1. Hf2CN (P4/mmm, #123), -2.4% biaxial strain in the (001) plane, other dimensions held: DFT (PBEsol) D(E) averaged from about 0.2 eV below to about 0.2 eV above EF 0.211 states/eV per atom, average electron speed at the Fermi level 9.196 10⁵ m/s, strain energy per atom 33.01 meV per atom, average of the two in-plane principal stresses (tension taken as positive) -19.90 GPa